formula  space group  system  method  remark  defect formation energy [eV]
Ba3HfZr2O9  P2/m  neutral hafnium-on-zirconium antisite (Hf_Zr), 30-site supercell, all Δμ = 0 relative to the elemental phases  LAK  doubtful: it includes the strain energy of another functional's geometry  -0.59
ordered InP0.5As0.25Sb0.25  R3m  neutral antimony-on-arsenic antisite (Sb_As), 32-site supercell, all Δμ = 0 relative to the elemental phases  DFT-r2SCAN  doubtful  0.54